SiH$_2$I* on the Si-terminated hexagonal MoSi$_2$(10-11) surface by rev-vdW-DF2 (remark: the surface itself rearranges; some starts fell apart, so it may be short-lived) -> shortest Si(adsorbate)–Si(surface) bond length 2.33 Å, shortest Si-Mo distance (adsorbate Si, surface Mo) 2.65 Å, shortest H-Mo distance (adsorbate H, surface Mo) 1.83 Å, longest Si-H bond length in the adsorbate 1.68 Å, Si–I bond length in the adsorbate 2.53 Å
SiClI adsorbed on Si-terminated C49-TiSi2(021) (axes a < c < b) by rev-vdW-DF2 -> shortest Si(adsorbate)–Si(surface) bond length 2.39 Å, Cl–Si bond length in the adsorbate 2.10 Å, Si–I bond length in the adsorbate 2.52 Å
cyclo[C(CH3)(SiCl2)CHCHCHCH] adsorbed on Si-terminated ZrSi2(021) (axes c < a < b) by rev-vdW-DF2 -> shortest Si(adsorbate)–Si(surface) bond length 2.31 Å, shortest Cl-Zr distance (adsorbate Cl, surface Zr) 2.87 Å, shortest C-Si distance (adsorbate C, surface Si) 1.97 Å, shortest C-Zr distance (adsorbate C, surface Zr) 2.84 Å, maximum C–C bond distance in the adsorbate 1.56 Å, C–Si bond length in the adsorbate 1.93 Å
SiHCl on a NiSi(010) surface terminated by both Ni and Si atoms (indexed with b < a < c) by rev-vdW-DF2 -> shortest Si(adsorbate)–Si(surface) bond length 2.29 Å, shortest Si-Ni distance (adsorbate Si, surface Ni) 2.52 Å, shortest H-Ni distance (adsorbate H, surface Ni) 1.69 Å, Si–H bond length in the adsorbate 1.60 Å, Si–Cl bond length in the adsorbate 2.08 Å